First-principles data

GFN1-xTB (tight binding) gives AlGaIn4P6 (P3m1) an isotropic shear modulus μ (Hill approximation) of 28.48 GPa, an isotropic Young's modulus in the Voigt–Reuss–Hill (VRH) scheme of 75.16 GPa, a C11 of 108.3 GPa, a C12 of 50.31 GPa, a C13 of 42.82 GPa and a C33 of 138.4 GPa.
SevenNet-0 (machine-learned potential) predicts that SnInZr (Cmcm) has an isotropic shear modulus μ (Hill approximation) of 12.53 GPa, an isotropic Young's modulus in the Voigt–Reuss–Hill (VRH) scheme of 35.62 GPa, a ν_H of 0.421, a longitudinal sound speed in the polycrystalline material of 3.437 km/s, a transverse sound velocity v_t of the polycrystalline aggregate of 1.270 km/s and a Debye temperature from elastic constants of 150.7 K.
PBEsol predicts that InAuHf (F-43m) has an isotropic shear modulus μ (Hill approximation) of 58.28 GPa, an isotropic Young's modulus in the Voigt–Reuss–Hill (VRH) scheme of 151.5 GPa, a C11 of 186.6 GPa, a C12 of 95.90 GPa and a C44 of 68.95 GPa.
PBEsol gives Mg3Zn3SnO8 (C2/m) an isotropic shear modulus μ (Hill approximation) of 73.81 GPa, an isotropic Young's modulus in the Voigt–Reuss–Hill (VRH) scheme of 188.6 GPa, a ν_H of 0.278, a longitudinal sound speed in the polycrystalline material of 6.650 km/s and a transverse sound velocity v_t of the polycrystalline aggregate of 3.690 km/s.
SevenNet-0 (machine-learned potential) predicts that ordered Hf0.75Zr0.25VSn (Amm2) (remark: doubtful: it relaxed to a cell whose proportions differ from the given one's by over 8%) has an isotropic shear modulus μ (Hill approximation) of 12.96 GPa, an isotropic Young's modulus in the Voigt–Reuss–Hill (VRH) scheme of 37.06 GPa, a highest Gamma-point phonon wavenumber of the calculated cell of 234.8 cm-1, a formation energy referenced to the I4/mmm phases of HfVSn and ZrVSn of -0.775 meV/atom, a ν_H of 0.430 and a longitudinal sound speed in the polycrystalline material of 3.441 km/s.
PET-OMAD-S (machine-learned potential) predicts that PbSi7C8 (F-43m) has an isotropic shear modulus μ (Hill approximation) of 137.2 GPa, an isotropic Young's modulus in the Voigt–Reuss–Hill (VRH) scheme of 333.3 GPa, a C11 of 326.1 GPa, a C12 of 129.2 GPa, a C44 of 171.3 GPa and a ν_H of 0.215.
r2SCAN+D3(BJ) gives CdCuI3 (C2/m) an isotropic shear modulus μ (Hill approximation) of 9.43 GPa, an isotropic Young's modulus in the Voigt–Reuss–Hill (VRH) scheme of 24.61 GPa and a ν_H of 0.304.
PET-OMAD-S (machine-learned potential) gives Ga2Al2BSb5 (R3m) an isotropic shear modulus μ (Hill approximation) of 28.41 GPa, an isotropic Young's modulus in the Voigt–Reuss–Hill (VRH) scheme of 72.73 GPa, a C11 of 93.85 GPa, a C12 of 34.41 GPa, a C13 of 31.49 GPa and a C33 of 115.3 GPa.